Computed values

Si (Fd-3m, #227), interstitial S at the perfect 60° dislocation, Burgers vector 1/2⟨110⟩, line along ⟨110⟩, glide plane (111), core structure: glide set, with a 5/7 ring and its core atoms paired along the line, one defect per 15.4 Å of line; r2SCAN; nearest-neighbour distance of S in the bulk, charge state 0: 2.10 Å; q_Löwdin(S), bulk, defect charge 0: -0.22 e; ΔV_rel (bulk, q = 0): 18.8 Å³
EtSH adsorbed on hydroxylated monoclinic ZrO2(-111), with 2.3 terminal OH, 2.3 bridging OH and 2.3 H2O per nm², not dissociated, surface concentration 0.75E14 cm-2; r2SCAN+rVV10; min. d(S–Zr), adsorbate S to surface Zr: 2.89 Å
TiSi2 (Cmcm, #63), one Cl atom captured by the Ti monovacancy, Cl neighboring 8 Si, incl. Ti vacancy formation, μ_Cl from Cl2(g), μ_Ti from pure Ti; PBEsol on rescaled r2SCAN geometries (remark: not checked against measurements); E_sol (no ZPE): 5.47 eV; zero-point-corrected dissolution energy (zero-point term from r²SCAN): 5.49 eV
adsorbate-free Mo(110), O atom (bonded to C and Si, and to Mo of the surface; one of 3 alike) of intact adsorbed Si(nPr)(OMe)3, surface concentration Γ = 0.65 nm⁻²; PBEsol ΔSCF on r2SCAN+rVV10 geometries (remark: not checked against measurements; at best metastable, as a reacted form is lower); core-level O 1s binding-energy shift (relative to O bonded to C and Si in gaseous Si(nPr)(OMe)3, after adding the adsorbate-free surface's work function): 0.34 eV
Ge(100)-(2×1) slab with one SH at the same end of every dimer in a row and one H at the opposite end, In atom (in C2H6In; bonded to 2 C, and to 2 S of the surface) of the adsorbed product of the step S-H* + InMe3 → S-InMe2* + CH4, surface concentration Γ = 0.78 nm⁻²; PBEsol ΔSCF on r2SCAN+rVV10 geometries (remark: not checked against measurements; the product may have lower forms); In 3d5/2 CLS w.r.t. In bound to 3 C in gaseous Me3In: -1.26 eV
Mo_Si at the CoSi2(111) (Si-terminated)/TaN(0001) (WC-type, N-terminated) coincidence interface, A = 0.86 nm² per solute, coincidence lattice of 7:12 surface meshes, azimuthal rotation 10.9°, TaN strained by -2.2% and -2.2%; PBEsol (remark: the same calculation in r2SCAN missed its lab check; an idealized interface, with no sites tried inside the TaN; a lower structure may exist; the clean interface may be only metastable; the conductor would break within itself first; the fracture surfaces are metastable); Rice-Wang change in cleavage work per impurity atom (negative when embrittling), impurity left on the CoSi2 side of the cleaved interface: 0.54 eV
initial complex formed between WOF4 and SiHCl in the gas phase en route to the insertion product WO(SiHClF)F3, in the singlet electronic state; ωB97X-D3(BJ); entropy relative to the separated reactants at 298 K and 1 bar: -159.8 J/(mol K); W–Cl bond length (additional bond between the reactants): 2.40 Å; Mayer bond order (MBO) of the additional W–Cl bond linking the reactants: 0.73; q_Hirshfeld (first reactant fragment): -0.04 e
a-InGaZnO (In:Ga:Zn = 4:1:1), In atom (with a share of the trapped electrons; neighbours O at 2.12, 2.15 and 2.21 Å; nearest metal In at 2.99 Å; 1.71 Å from the defect) at an O vacancy with one H 4.0 Å away (charge -1; as H on metal; the missing O was bonded to 4 In; the metals nearest to the vacant site are In at 1.7 Å, In at 1.9 Å, In at 2.0 Å, Zn at 3.7 Å and Ga at 3.8 Å); LAK ΔSCF on r2SCAN geometries (remark: not checked against measurements; a learned potential made the glass; metals trap two of the electrons, and in HSE06 such forms are almost never as stable as charge +1; without the cell's charged background, about 0.2 eV higher per unit of positive charge); ΔBE(In 3d) relative to the In mean in the defect-free film: -0.19 eV
amorphous In-Ga oxide (In:Ga = 1:2), O atom (bonded to 3 Ga; to 1 In and 3 Ga without the defect; 2.59 Å from the defect) at an O vacancy holding one H (charge -1; as H on metal; the missing O was bonded to 2 In and 1 Ga; nearest metals In at 1.6 Å, Ga at 1.8 Å, In at 2.5 Å, Ga at 3.1 Å and Ga at 3.3 Å); r2SCAN (remark: such values missed their lab check; a learned potential made the glass; metals trap two of the electrons, and in HSE06 such forms are almost never as stable as charge +1); ¹⁷O C_Q: 3.78 MHz; quadrupolar asymmetry: 0.50
bare GaAs(110), C atom (in C6H18N3Ti; bonded to 3 H and N; one of 6 alike) of the adsorbed product of the step Ti(NMe2)4 → Ti(NMe2)3* + NMe2*, coverage 0.74 per nm²; HSE06 ΔSCF on r2SCAN+rVV10 geometries (remark: not checked against measurements; the product may have lower forms); C 1s core-level shift vs. C bonded to 3 H and N in gas-phase Ti(NMe2)4, averaged over 8 such atoms: -0.02 eV
a-InGaZnO (In:Ga:Zn = 3:1:2), O atom (bonded to 2 In and 1 Ga; 2.58 Å from the defect) at an O vacancy holding two H (charge 0; as two H on metals; the missing O was bonded to 2 In, 1 Ga and 1 Zn; nearest metals In at 2.0 Å, In at 2.2 Å, Ga at 2.3 Å, Zn at 2.8 Å and Ga at 3.3 Å); r2SCAN (remark: not checked against measurements; a learned potential made the glass; includes a lasting rearrangement of the glass; with the core hole its sign may differ); initial-state O 1s core-level shift (CLS) from the mean O binding energy in the defect-free film: 0.28 eV; defect-induced initial-state shift in the O 1s binding energy of the same atom: 0.06 eV
amorphous InGaZnO4 generated with a cooling rate of 270 K/ps, O atom (bonded to 3 In and 1 Zn; 3.20 Å from the defect) at an O vacancy with one H 3.0 Å away (charge -1; as H on metal; the missing O was bonded to 1 In, 1 Ga and 1 Zn; the metals nearest to the vacant site are Zn at 1.6 Å, In at 2.0 Å, Ga at 2.5 Å, Zn at 3.1 Å and Zn at 3.5 Å); HSE06 on r2SCAN geometries (remark: such values missed their lab check; a learned potential made the glass; it may ionize in a larger cell; metals trap two of the electrons, and in HSE06 such forms are almost never as stable as charge +1; includes a lasting rearrangement of the glass); ¹⁷O C_Q: -1.56 MHz
HF attack in water on the Si-O bond of SiF-O at a corner of the otherwise H-terminated prism Si6O9, on its inter-triangle edge (cluster model of SiO2), 3 extra explicit H2O, [etchant] = 1 M, associative pathway; LC-ωPBE-D3(BJ)/SMD//B3LYP-D4 (remark: this method missed its lab check); Gibbs energy of activation at 25 °C taken as the largest increase from the reactants or any preceding minimum: 51.0 kJ mol⁻¹; lg(k/s⁻¹) per bond from Eyring theory at 25 °C and c(etchant) = 1 mol/L: 3.9
α-quartz SiO2 (P3221), Al on Si's site next to Zr on Si's site, charge 0, spin 1/2, about C1 symmetry, nucleus: Si with 4 O at 1.60 to 1.62 Å, 5.45 Å from the atom with the most spin; DD-PBE0 on HSE06 geometries (remark: HSE06, which gave the structure, may spread the hole too far); spin density integrated over the atom's Voronoi cell: 0.000 electrons
Nb2N (P-31m, #162), Be replacing N, lowest-energy inequivalent site, rich limits bounded by the elemental phases or spontaneous vacancy formation, competing compounds not considered; PBEsol on r2SCAN geometries (remark: not checked against measurements); solution energy of Be under Nb-rich conditions, relative to bulk Be: 1.08 eV; solution energy of Be under N-rich conditions, relative to bulk Be: 4.29 eV
V_Si near the SiO2/Si0.5Ge0.5(001) interface (Si0.5Ge0.5 pseudomorphic to Si), Si0.5Ge0.5 side of interface 1, d = 7.9 Å, NN = 2 Ge + 2 Si; HSE06 (remark: one site in one model); net magnetic moment (spin only) in charge state -2: 0.00 μ_B; d_min(Si–Si) across the vacancy, q = -2: 2.72 Å
non-crystalline Ga-Zn oxide of metal composition Ga:Zn = 1:2, O atom (bonded to 1 Ga and 3 Zn; 3.94 Å from the defect) at an O vacancy holding one H (charge +1; as H on metal; the missing O was bonded to 1 Ga and 3 Zn; nearest metals Ga at 1.8 Å, Zn at 2.3 Å, Zn at 2.4 Å, Zn at 2.5 Å and Zn at 3.6 Å); r2SCAN (remark: not checked against measurements; a learned potential made the glass; without the cell's charged background, about 0.2 eV higher per unit of positive charge; with the core hole its sign may differ); initial-state O 1s core-level shift (CLS) from the mean O binding energy in the defect-free film: 0.30 eV; defect-induced initial-state shift in the O 1s binding energy of the same atom: -0.06 eV
the reaction SiH2Cl2* → SiHCl2* + H* on Ni-terminated δ-Ni2Si(100) (axes b < a < c) precovered with 5.7 CO per nm², 1.05 nm² cell; rev-vdW-DF2 (remark: the layer rearranges into a higher form than its reference, and a lower one may exist); Si-H bond length in the transition state (breaking bond): 2.16 Å; rigid-slab imaginary frequency at the first-order saddle point, given as a positive number: 388 1/cm; net QTAIM charge on the adsorbate in the transition state: -0.05 e; ZPVE correction to the forward barrier height: -0.04 eV
bare α-Al2O3 (0001) substrate, Al atom (bonded to C and 2 Cl, and to 3 O of the surface) of intact adsorbed AlMeCl2, surface concentration Γ = 0.73 nm⁻²; HSE06 ΔSCF on r2SCAN+rVV10 geometries (remark: not checked against measurements); core-level Al 2p3/2 binding-energy shift (relative to Al bonded to C and 2 Cl in gaseous AlMeCl2): -1.26 eV
CHF3 adsorbed on hydroxylated monoclinic HfO2(001), with 7.6 bridging OH per nm², coverage 0.95 per nm², intact; r2SCAN+rVV10 (remark: not checked against measurements); electronic adsorption energy ΔE_ads, exothermic negative: -0.50 eV
zinc-blende GaP (F-43m, #216), O replacing P, q = +1; PBEsol (partly with r2SCAN force constants) + T-matrix (remark: not checked against measurements; the defect's scattering is probably a little low; a charged defect's resonance can depend on the cell's size; rough, as an atom is too loosely held to be harmonic); minimum resonant phonon-scattering frequency, sharp or broad, from the phase shifts δ(ω): 1.3 THz
held-flat layered hexagonal Al0.75Sc0.25N with As on the anion site at 8.33% occupancy, stress-free, Al36Sc12N44As4 SQS supercell, one configuration; LDA (remark: not checked against measurements); a-axis lattice constant: 3.435 Å; cell length c: 4.362 Å
the reaction Al(CH3)2Cl* → Al(CH3)2* + Cl* on Al/Sc-terminated Al3Sc(111) precovered with 3.0 (Cp) per nm², 2.03 nm² cell; harmonic transition-state theory on optB88-vdW//rev-vdW-DF2 (remark: the same calculation in rev-vdW-DF2 missed its lab check on clean surfaces' barriers; the surface itself rearranges; the saddle has no imaginary mode on a rigid slab; may include a further rebuilding of the surface; may be too fast, as any rise to the separated fragments isn't counted); log10 k_fwd (s⁻¹) at 200 °C: 8.5; log10 k_fwd (s⁻¹) at 300 °C: 9.2; log10 k_fwd (s⁻¹) at 400 °C: 9.7
amorphous In-Zn oxide (In:Zn = 1:1), O atom (bonded to 2 In and 2 Zn; 2.94 Å from the defect) at an O vacancy holding one H (charge +1; as H on metal; the missing O was bonded to 3 In; nearest metals In at 1.9 Å, In at 2.3 Å, In at 2.6 Å, Zn at 3.3 Å and Zn at 3.3 Å); HSE06 on r2SCAN geometries (remark: such values missed their lab check; a learned potential made the glass; includes a lasting rearrangement of the glass); ¹⁷O C_Q: 2.16 MHz